DFT results

compound & symmetry & method & unscreened Drude plasma energy [eV] & lowest bare plasma energy over all polarisations [eV] & lowest bulk plasmon energy [eV] & solar absorptivity of the opaque material [%] & visible light transmittance of a 10 nm film [%] & width of the photon-energy range with hyperbolic dispersion [eV] \\
\hline
Cu2Sb & P4/nmm & r²SCAN & 6.53 & 5.71 & 15.34 & 36 & 23 & 0.00 \\